Computed values

r²SCAN+U fit to orders predicts that SrCu3Mn4O12 (strontium copper manganese oxide) in Im-3, #204 (transition: Curie) has a mean-field Curie temperature by the fit to orders of 227 K, a Curie-Weiss temperature by the fit to orders of -162 K, a magnon bandwidth by the fit to orders of 157 meV and a spin-wave stiffness by the fit to orders of 139 meV Å².